DFT results

ωB97X-D3(BJ) run on first-order saddle point on the gas-phase protolysis pathway from SiCl3F + HCl to SiCl4 + HF, singlet PES finished: imag. freq. (abs. value) = 745 1/cm, Σq_Hirshfeld (atoms of reactant 1) = -0.13 e
HSE06 on r2SCAN geometries run on amorphous Ga2O3 (a-Ga2O3), Ga atom (with a share of the trapped electrons; neighbours O at 1.81, 1.92 and 1.95 Å; nearest metal Ga at 2.45 Å; 4.79 Å from the defect) at interstitial H (charge -1; as a hydroxyl; nearest metals Ga at 2.4 Å, Ga at 2.5 Å, Ga at 2.7 Å, Ga at 2.9 Å and Ga at 3.2 Å) (remark: such values missed their lab check; a learned potential made the glass; metals trap two of the electrons; includes a lasting rearrangement of the glass) finished: ⁷¹Ga quadrupolar coupling constant C_Q = 25.0 MHz, EFG asymmetry parameter η = 0.68
DFT (r2SCAN) run on zinc blende GaP, (O(P)–Cd(Ga)) defect complex, charge -2, Cs symmetry, atom: the defect's O, with 2 Ga and 1 Cd as neighbours finished: largest principal self-force constant with all other atoms frozen = 22.5 eV/Å², intermediate principal value of the onsite force-constant tensor Φii (all other atoms clamped) = 7.06 eV/Å², self-force constant along the softest principal axis with the rest of the lattice frozen = 1.48 eV/Å²
DFT (r2SCAN) run on bixbyite In2O3, Al(In) defect, charge +1, C2 symmetry, atom: the defect's Al, with 6 O as neighbours finished: Einstein frequency along the stiffest axis (all other atoms fixed) = 380 1/cm, single-atom vibrational frequency along the axis of intermediate stiffness with all other atoms frozen = 339 1/cm, Einstein wavenumber along the softest principal axis (all other atoms fixed) = 328 1/cm
TASK run on nitrogen-vacancy–oxygen complex near the interface of Si3N4-capped polar Al0.25Ga0.75N, interface 2 between Al0.25Ga0.75N (N face, (000-1)) and amorphous Si3N4, 1.4 Å into the Si3N4 (remark: one site in one model; shallow levels aren't counted) finished: stable charge state at the VBM of Al0.25Ga0.75N = 1 e, lowest-energy charge state with the Fermi level at the Al0.25Ga0.75N CBM = -1 e
r2SCAN+rVV10 run on S-adsorbed Ru(10-10) (θ = 4.4 S/nm², initially adsorbate-free surface), simulation cell with a 0.92 nm² cross-section parallel to the surface (remark: r2SCAN+rVV10's magnetism here may be an artefact) finished: average Bader charge on added S atoms coordinated to 4 Ru = -0.54 e, mean S-Ru bond length for added S bonded to 4 Ru = 2.374 angstrom
DFT (r2SCAN) run on one Cl atom replacing one O atom in amorphous In-Ga-Zn oxide (In:Ga:Zn atomic ratio 5:1:6), original O-site coordination: 1 Ga + 2 In at 1.82, 2.13 and 2.19 Å, respectively (remark: a learned potential made the glass; not checked against measurements; one site in one model; the ion has left its site, so it's more like an interstitial near a neutral vacancy; in a larger cell the conduction band may take its electrons; includes a lasting rearrangement of the glass) finished: trap depth Ec − Et (+1/-1) = -1.36 eV
rev-vdW-DF2 run on CH3CH* → CH3* + CH* on Rh(100) (remark: not checked against measurements) finished: reaction energy at infinite separation of the adsorbed species = -0.47 eV
DFT (r2SCAN) run on cubic InP in F-43m, (V(P)–Si(In)) defect complex, charge +1, Cs symmetry, local vibrational mode: the 2nd highest of 5 finished: mode kinetic energy fraction on the defect Si = 0.57, kinetic energy fraction of the mode localised on the largest contributor of the 3 P neighbours at 2.29 Å from the defect Si = 0.26, kinetic energy fraction of the mode localized on the 2nd largest contributor of the 3 P neighbors at 2.29 Å from the defect Si = 0.09, squared amplitude of the normalised mass-weighted eigenvector on a P atom 2.29 Å from the defect Si, 3rd largest of 3 such values = 0.06, tilt of the defect Si atom's oscillation direction away from ⟨111⟩ = 20 degrees
r2SCAN molecular dynamics run on initially bare Al(110), then modified (added F: 2.2 per nm²), recoil ejection of F from the surface, kick along the outward normal to the F atom, which has 1 F-Al bond to the surface and is outermost, 0.90 nm² cell at 0 K, one trajectory after a recoil of 7.01 eV finished: net upward shift of the fluorine atom 6.65 fs into the trajectory = 0.54 angstrom, net upward shift of the fluorine atom 14.4 fs into the trajectory = 1.07 angstrom, net upward shift of the fluorine atom 21.99 fs into the trajectory = 1.51 angstrom, net upward shift of the fluorine atom 32.55 fs into the trajectory = 2.04 angstrom, net upward shift of the fluorine atom 44.51 fs into the trajectory = 2.58 angstrom, net upward shift of the fluorine atom 55.23 fs into the trajectory = 3.03 angstrom
PBEsol at r2SCAN's lattice run on zinc-blende GaAs in F-43m, B on Ga's site next to a vacancy of As, charge +3, C3v symmetry, local vibrational mode: the 2nd highest of 2 finished: harmonic frequency calculated in the 64-atom host supercell with one k-point = 354 1/cm
r2SCAN+rVV10 run on polar orthorhombic (Pca21) Hf0.5Zr0.5O2 with La on 12.5% of the cation sites and Mo on 6.25% of the cation sites, stress-free, one quasi-random Hf13Zr13La4Mo2O64 cell (remark: not checked against measurements) finished: a-axis lattice constant = 5.339 angstrom, b-axis lattice parameter = 5.125 angstrom, c lattice parameter = 5.143 angstrom